First-principles data

Pm$\bar{3}$m PrCd(110) on a R$\bar{3}$m KLaO$_2$(10$\bar{1}$4) substrate; r2SCAN+rVV10 with HSE06 band edges (remark: this method failed a lab check: a barrier's change between two metals on one substrate; 4f levels left out); φ$_{Bn}$: 0.94 eV; φ$_{Bp}$: 4.19 eV
P42/n Zr3Ge(110) on I41/a CaZnF4(001); r2SCAN+rVV10 (remark: this method failed a lab check: work of separation); W$_{sep}$: 2.19 J/m2
Pnma YF$_3$(101)/Pm$\bar{3}$m NiAl(111) interface; r2SCAN+rVV10 (remark: this method missed its lab check); film's through-thickness static dielectric constant κ: 12.0
P2$_1$/m Bi$_2$In$_4$S$_9$(100)/P$\bar{4}$2$_1$m BaTe$_3$(001) interface; r2SCAN+rVV10; W$_{sep}$: 0.34 J/m2; closest atomic contact across the interface: 2.43 Å; interface dipole potential step ΔV: 0.20 eV
P2$_1$/c Co$_2$Al$_9$(001) on a F$\bar{4}$3m InAs(100) substrate; r2SCAN+rVV10 with HSE06 band edges (remark: this method failed a lab check: a barrier's change between two metals on one substrate); φ$_{Bn}$: 0.03 eV; φ$_{Bp}$: 0.26 eV
CuAl$_2$/Ge(110) Schottky junction; r2SCAN with HSE06 band edges (remark: this method failed its lab check); φ$_{Bn}$: 0.60 eV; φ$_{Bp}$: 0.05 eV
amorphous In0.5Ta0.5O1.71N0.19 on 4H-SiC; r2SCAN with hybrid band edges (remark: a learned potential made the glass); hole tunneling barrier: 1.704 eV
crystalline WYN$_2$/a-ZrO$_2$ interface, with 4.5 interfacial O atoms per nm²; r2SCAN with HSE06 band edges (remark: a learned potential made the glass; doubtful); φ$_{Bp}$: 4.021 eV
Pb/InGaP$_2$(110) Schottky junction; r2SCAN; γ$_{int}$: 0.61 J/m2
LaIr$_5$/GaAs(001) Schottky junction; r2SCAN with HSE06 band edges (remark: this method failed its lab check); φ$_{Bn}$: 0.54 eV; φ$_{Bp}$: 0.68 eV
P$\bar{6}$m2 MoC(11$\bar{2}$0)/Pcca BiGaO$_3$(001) interface; r2SCAN+rVV10 (remark: this method failed a lab check: work of separation); W$_{sep}$: 2.21 J/m2
P4/mmm CoPt(001)/P4/mmm TiAlN$_2$(001) [rock salt (100)] interface; r2SCAN+rVV10; W$_{sep}$: 3.53 J/m2; closest atomic contact across the interface: 2.50 Å; contact potential across the interface: 2.62 eV